Computed values

HSE06@PBE run on MoSeTe (P3m1, trigonal), shear strain of +4.5% between the [112̄0] and [0001] directions finished: calculated direct band gap = 1.328 eV
HSE06@PBE run on Zr₂GeSiO₈ (I4̄, tetragonal), under biaxial strain of +2% in the (100) plane, other dimensions fixed finished: calculated direct band gap = 5.965 eV